Simulation summary

crystal & system & functional & remark & binding energy, positive = bound, referenced to 2 separate H interstitial atoms 6.3 Å into the amorphous In3GaZn2O8, at EF = EV(a-In3GaZn2O8) [eV] \\
\hline
near-interfacial V_In defect containing 2 added H atoms, a-HfO2 on a-In3GaZn2O8 & 3.2 Å into the a-In3GaZn2O8 from interface 1 & DFT-HSE06 & one site in one model; includes a wider rearrangement of the stack; a broken-symmetry spin state; not checked against measurements & -1.16 \\